Simulation summary

Cu2FeGaS4 (space group I-4); r2SCAN+rVV10; computed bandgap energy 0.3 eV
ZrSnSe4 (space group Cmc2_1); r2SCAN, of the electrons alone, at long wavelengths; linear birefringence 0.605; real part of the refractive index 2.950
Re3BeAlSi4 (space group P4/nmm); DFT (r2SCAN); ΔE_f -0.4 eV/atom
low-cristobalite aluminum phosphate (space group C222_1); r2SCAN, of the electrons alone, at long wavelengths; real part of the refractive index 1.466; linear birefringence 0.003; vs experiment: AlPO4 (berlinite, P3121): refractive index 1.524 (mean of ordinary and extraordinary indices, wavelength not clearly stated)
orthorhombic lithium gallium selenide; a fit to the RPA's screening (on r2SCAN's bands); inverse screening length 1.16 Å⁻¹
KFeSe2 (space group I-4m2); DFT (r2SCAN); m*_DOS,e 2.819 mₑ; m*_e along the lightest axis 1.457 mₑ; effective electron mass m_n* in the direction of largest mass 13.667 mₑ; vertical energy gap from the conduction band edge to the next band up 0.44 eV; hole density-of-states effective mass 2.465 mₑ; smallest principal effective mass of holes 0.632 mₑ
SiAsCl2 (space group C2/m); r2SCAN+D4; ΔE_f -0.9 eV/atom
elpasolite-type Cs2AgInF6; hybrid DFT (HSE06); computed bandgap energy 4.3 eV
Rb2Au3Sb (space group R3m); DFT-PBE; computed bandgap energy 0.3 eV
K3BP2 (space group C2/c); r2SCAN+rVV10; computed min. direct gap 1.97 eV
Y5In2As (space group Cmcm); DFT (r2SCAN); rms Fermi velocity 1.83 10⁵ m/s
Sr2PtGaGe2 (space group P-6m2); r2SCAN+rVV10; ΔE_f -0.8 eV/atom
KBeAs (space group P63/mmc); r2SCAN+rVV10 (remark: without LO-TO splitting); ω_max(Γ) 545 cm-1
SbS2 (space group C2/m); r2SCAN+rVV10; mass density 4.09 g/cm³; energy relative to competing phases 21 meV/atom; crystal binding energy relative to isolated atoms 3.23 eV/atom
Cu2Ga2Se3S (space group Pm); hybrid DFT (HSE06); V/N 21 Å^3/atom
rock salt titanium carbide; time-dependent r2SCAN; main EELS peak energy (TDDFT) 23.8 eV
LaZnPb (space group P6_3/mmc); DFT (r2SCAN); mass density 8.38 g/cm³; energy relative to competing phases -58 meV/atom; crystal binding energy relative to isolated atoms 3.40 eV/atom; DOS at the Fermi level 0.09 per eV per atom
thallium(I) telluride (space group P6_3/mmc); HSE06+D3; computed bandgap energy 0.0 eV
CaAlAs (space group I4/mmm); DFT-PBEsol; net spin moment 0.0 μB/atom
BaZn2P2 (space group P-3m1); r2SCAN, averaged at 300 K; mean hole effective mass m_h* 0.40 mₑ
CdSc2S4 (space group Fd-3m); hybrid DFT (HSE06); computed min. direct gap 1.97 eV; vs experiment: band gap 2.3 eV (spinel)
VRh2B2 (space group P3_1); DFT (r2SCAN) (remark: the magnetic order is undecided); net spin moment 0.0 μB/atom
Sc2HfZrN4 (space group P4/mmm); DFT-PBEsol; ΔE_f -2.1 eV/atom
SrBiI (space group P21/m); r2SCAN+rVV10; ΔE_f -1.4 eV/atom
Cs2CeF6 (space group P-3m1); DFT (r2SCAN); ΔE_f -3.6 eV/atom
AcBiI (space group Cmcm); vdW-DF3-opt2; mass density 8.08 g/cm³; DOS at the Fermi level 0.14 per eV per atom
Tl3SbTe3 (space group R3m); r2SCAN+rVV10; mass density 7.48 g/cm³; energy relative to competing phases 47 meV/atom; crystal binding energy relative to isolated atoms 2.73 eV/atom
Na2Ca(CO3)2 (space group R-3); DFT (r2SCAN); mass density 2.61 g/cm³; energy relative to competing phases 14 meV/atom; crystal binding energy relative to isolated atoms 5.45 eV/atom; vs experiment: Na2Ca(CO3)2 (zemkorite): density 2.46 g/cm³ (natural, K-bearing)
rubidium hexafluoroantimonate (space group R-3), temperature: 300; Boltzmann equation in r2SCAN; r2SCAN Boltzmann-equation mean phonon linewidth relative to frequency at 300 K 11.4 %
lithium metatitanate (space group Imm2); DFT (r2SCAN) (remark: without LO-TO splitting); ω_max(Γ) 636 cm-1
TaRe (space group Pm-3m); PBEsol, quasi-harmonic to first order; direction-averaged linear CTE at 300 K from PBEsol 4.7 ppm/°C; PBEsol mean coefficient of linear thermal expansion (CLTE) between 300 and 1000 K 4.9 ppm/°C; average Grüneisen parameter at 300 K (PBEsol) 1.69
LiCd2SbI2 (space group I-4m2); r2SCAN+rVV10; V/N 35 Å^3/atom